crystal	symmetry	system	method	remark	result
Ge2STe	P21/m	(110) surface, 6.6 Å film	HSEsol+SOC	-	electron affinity χ 3.81 eV
quadruple perovskite CaCu3Mn4O12	Im-3	V_{Cu}^{0} defect, 40-atom host supercell, chemical potentials taken from the elemental phases	r2SCAN	doubtful: the cells may be in different spin or electronic states, so their differences needn't come from the stated change	formation energy E_f 2.10 eV
Bi2Te3-type indium(III) telluride	-	Ca_{In} defect, substitution level 1/14	LDA	doubtful: it includes the strain energy of another functional's geometry	energy of substitution -1.49 eV
CuAg6Pd5Sn4	Fmm2	-	r2SCAN+rVV10	doubtful: it includes the strain energy of another functional's geometry	enthalpy of formation -0.20 eV per atom
Mg2La	P63/mmc	Al_{Mg} defect (site 1 of 2), substitution level 1/24	r2SCAN-L	-	density of states within about 0.4 eV of the Fermi energy 1.047 states/eV per atom
TaS2H	R3m	P_{S} defect (site 1 of 2), substitution level 1/14	r2SCAN+D3(BJ)	-	energy of substitution 2.61 eV
AuBiO2	-	(001)-oriented film, slab thickness of about 12 Å, indexed in the ordered cell, Bi atoms nearest the surface replaced with Sb	MGGAC	-	calculated smallest valence-to-conduction band gap at the same k-point 2.087 eV
Zr3IrNi2Zn3	P-62m	Mn_{Ni} defect, substitution level 1/6	HSE06	-	density of states within about 0.4 eV of the Fermi energy 0.565 states/eV per atom
Ga2S2Se	I41md	V_{S}^{0} defect, 40-atom host supercell, chemical potentials taken from the elemental phases	SG4	doubtful: it includes the strain energy of another functional's geometry	formation energy E_f 2.33 eV
Mo4AlS8	I-4m2	-	HSE06	doubtful	calculated energy band gap 0.44 eV
Cd2HgSeTe2	I-4m2	-	Stillinger-Weber (force field)	-	volume 31.7 Å^3/atom
Ni3Cu2	R-3m	(10-11) facet, slab thickness = 4.3 Å	r2SCAN	-	density of states within about 0.2 eV of the Fermi energy 0.748 states/eV per atom; spin polarization ratio near the Fermi energy -56.07 %; maximum local spin moment 0.902 μ_B
Ba5Sr4Ca4	P-1	Ba_{i}^{0} defect, periodic cell with 26 atoms	r2SCAN	doubtful: the cells may differ in a second way, such as a distortion that only some of them made, so their differences needn't come from the stated change	density of states within about 0.4 eV of the Fermi energy 1.343 states/eV per atom
MgS	P42/mnm	As substituting for S, 1 in 16	r2SCAN+rVV10	-	total magnetization of the cell 1 μ_B; maximum local spin moment 0.346 μ_B
BaPtAl2	R3m	V_{Al}^{0} defect (site 1 of 2), 32-atom host supercell, chemical potentials taken from the elemental phases	HSE06	doubtful: it includes the strain energy of another functional's geometry	formation energy E_f 1.68 eV
Zr8Zn7Cu	Cmmm	mid pair	r2SCAN	-	density of states within about 0.4 eV of the Fermi energy 0.647 states/eV per atom